{"formula": "NH4Li2Be2F7", "sg": "Pnma, orthorhombic", "xc": "hybrid DFT (HSE06)", "calculated E_g [eV]": 9.62}
{"formula": "CaZnSi (calcium zinc silicide)", "sg": "Pnma, orthorhombic", "xc": "DFT (r2SCAN)", "calculated E_g [eV]": 0.00}
{"formula": "KHC4O4F2", "sg": "Pbcm", "xc": "hybrid DFT (HSE06)", "calculated E_g [eV]": 4.38}
{"formula": "SrTb2O4 (strontium terbium oxide)", "sg": "Pnma, orthorhombic", "xc": "hybrid DFT (HSE06)", "remark": "4f levels left out", "calculated E_g [eV]": 5.16}
{"formula": "SrAg2CuF6 (strontium silver copper fluoride)", "sg": "P21/c, monoclinic", "xc": "hybrid DFT (HSE06)", "calculated E_g [eV]": 3.78}
{"formula": "Be2(BO3)F", "sg": "R-3c, rhombohedral", "xc": "hybrid DFT (HSE06)", "calculated E_g [eV]": 8.16}
{"formula": "LiGdBr4 (lithium gadolinium bromide)", "sg": "I41/a, tetragonal", "xc": "hybrid DFT (HSE06)", "calculated E_g [eV]": 4.62}
{"formula": "intermetallic LaNiGa2", "sg": "Cmcm, orthorhombic", "xc": "DFT (r2SCAN)", "calculated E_g [eV]": 0.00}
{"formula": "Rb2SrP2O6", "sg": "C2/m, monoclinic", "xc": "hybrid DFT (HSE06)", "calculated E_g [eV]": 6.19}
{"formula": "PuMoF6", "sg": "C2/m", "xc": "r2SCAN+U", "calculated E_g [eV]": 1.85}
{"formula": "C24H32O5", "sg": "P1, triclinic", "xc": "hybrid DFT (HSE06)", "calculated E_g [eV]": 4.58}
{"formula": "Li2MnCrO4", "sg": "C2/c", "xc": "hybrid DFT (HSE06)", "calculated E_g [eV]": 3.20}
{"formula": "Pd2Cu6Ge (palladium copper germanide)", "sg": "C2/m, monoclinic", "xc": "DFT (r2SCAN)", "calculated E_g [eV]": 0.00}
{"formula": "Ca5Sn2As6", "sg": "Pbam", "xc": "hybrid DFT (HSE06)", "calculated E_g [eV]": 0.80}
{"formula": "MgTi2(PO4)3", "sg": "R-3c, rhombohedral", "xc": "hybrid DFT (HSE06)", "calculated E_g [eV]": 0.46}
{"formula": "Ti2Te (titanium telluride)", "sg": "Cmcm, orthorhombic", "xc": "hybrid DFT (HSE06)", "calculated E_g [eV]": 0.00}
{"formula": "NiCoSe6 (nickel cobalt selenide)", "sg": "P-1, triclinic", "xc": "hybrid DFT (HSE06)", "calculated E_g [eV]": 0.00}
{"formula": "TaVO4 (tantalum vanadium oxide)", "sg": "C2/m, monoclinic", "xc": "GW (G0W0 from r2SCAN)", "calculated E_g [eV]": 2.21}
{"formula": "Fr2NbI2Br4", "sg": "I4/mmm, tetragonal", "xc": "hybrid DFT (HSE06)", "calculated E_g [eV]": 1.10}
{"formula": "RbTlCdCl6 (rubidium thallium cadmium chloride)", "sg": "P312, trigonal", "xc": "hybrid DFT (HSE06)", "calculated E_g [eV]": 3.67}
{"formula": "intermetallic Dy2Ni2Al", "sg": "Immm, orthorhombic", "xc": "DFT (r2SCAN)", "remark": "4f levels left out", "calculated E_g [eV]": 0.00}
{"formula": "Cs2Ce2HfSe6 (cesium cerium hafnium selenide)", "sg": "C2/m, monoclinic", "xc": "r2SCAN+rVV10", "calculated E_g [eV]": 0.76}
{"formula": "DySBr", "sg": "Pmmn, orthorhombic", "xc": "hybrid DFT (HSE06)", "remark": "4f levels left out", "calculated E_g [eV]": 3.75}
{"formula": "intermetallic Nb5MnRu6", "sg": "Immm, orthorhombic", "xc": "DFT (r2SCAN)", "calculated E_g [eV]": 0.00}
{"formula": "cobalt metastannate (CoSnO3)", "sg": "R3c, rhombohedral", "xc": "hybrid DFT (HSE06)", "calculated E_g [eV]": 2.31}
{"formula": "FrIF6", "sg": "R-3", "xc": "hybrid DFT (HSE06)", "calculated E_g [eV]": 5.28}
{"formula": "CsNp(SO4)2", "sg": "P21/c, monoclinic", "xc": "hybrid DFT (HSE06)", "calculated E_g [eV]": 4.10}
{"formula": "Sr2InNbO6 (strontium indium niobium oxide)", "sg": "C2/m, monoclinic", "xc": "DFT (r2SCAN)", "calculated E_g [eV]": 4.13}
{"formula": "RbAg2PSe4", "sg": "I222", "xc": "hybrid DFT (HSE06)", "calculated E_g [eV]": 1.30}
{"formula": "Mg3(SO4)2(OH)2", "sg": "P43212, tetragonal", "xc": "hybrid DFT (HSE06)", "calculated E_g [eV]": 7.77}
{"formula": "C22H18N2O4", "sg": "P-1, triclinic", "xc": "r2SCAN+rVV10", "calculated E_g [eV]": 2.75}
{"formula": "intermetallic Rh5AuIn4", "sg": "P4/mmm, tetragonal", "xc": "hybrid DFT (HSE06)", "calculated E_g [eV]": 0.00}